| Crystal | Case | Functional | Result |
|---|---|---|---|
| gaseous SnH3(OMe)⁺ | doublet, cation of: trihydrido(methoxo)tin | ωB97X-D3(BJ) | Sn–H interatomic distance (central atom to ligand) 1.679 Å; r(Sn-O) 2.184 Å; narrowest H–Sn–H angle 118 °; largest ∠H–Sn–H 119 °; minimum bond angle θ(H–Sn–O) 96 °; maximum H-Sn-O angle 98 ° |
| gaseous SnHCl3⁺ | doublet, cation of: trichlorohydridotin | ωB97X-D3(BJ) | r(Sn-H) 1.670 Å; center-to-ligand d_min(Sn–Cl) 2.228 Å; largest Sn–Cl separation between centre and ligand 2.368 Å; narrowest Cl–Sn–Cl angle 68 °; largest ∠Cl–Sn–Cl 110 °; minimum bond angle θ(Cl–Sn–H) 115 ° |
| gaseous SnH2(NMe2)⁺ | singlet, cation of: (dimethylamido)dihydridotin | ωB97X-D3(BJ) | Sn–H interatomic distance (central atom to ligand) 1.672 Å; r(Sn-N) 1.919 Å; ∠H–Sn–H 129 °; θ(H–Sn–N) 116 ° |
| gaseous SnH2(CO)⁻ | doublet, anion of: carbonyldihydridotin | ωB97X-D3(BJ) | Sn–H interatomic distance (central atom to ligand) 1.781 Å; r(Sn-C) 2.404 Å; minimum bond angle θ(C–Sn–H) 90 °; maximum C-Sn-H angle 92 °; ∠H–Sn–H 93 ° |